DFT results

wurtzite AlN (space group P63mc), Ga on Al's site next to S on N's site, charge 0, spin 1/2, about Cs symmetry, nucleus: Al with 4 N at 1.87 to 1.90 Å, 4.93 Å from the atom with the most spin, mean of 2 alike | PBEsol on HSE06 geometries | quadrupole coupling eQVzz/h of ²⁷Al: 2.05 MHz | net spin on the atom (in its Voronoi cell): 0.010 electrons
α-Al2O3 (space group R-3c), Hf on Al's site next to a vacancy of Al, charge +1, spin 3/2, about C1 symmetry, nucleus: Al with 6 O at 1.83 to 1.96 Å, 3.71 Å from the atom with the most spin | DD-PBE0 on HSE06 geometries (remark: the ground state is unsure) | quadrupole coupling eQVzz/h of ²⁷Al: -3.05 MHz | net spin on the atom (in its Voronoi cell): -0.010 electrons